Computed values

Q: What does r²SCAN+rVV10 on r²SCAN geometries give for (10-10) cleavage through a layer of substitutional Sb on N sites in aluminum nitride (P6_3mc) (B4 structure, planar density of antimony atoms 1.62/nm², equivalent to 1 in 4 primitive cells of the plane, zero net cell charge, atomic layers 1.79 Å apart at the cleavage plane, each half ending in Al and N) (remark: not checked against measurements)?
A: The W_sep(with Sb) − W_sep(pure) per Sb atom for rigid cleavage is -3.64 eV, the maximum traction under rigid separation (estimated at the r2SCAN peak-traction opening) is 40.1 GPa and the peak traction change Δσ_max/σ_max,0 relative to the pure crystal (estimated at the r²SCAN peak opening) is -11.6 %.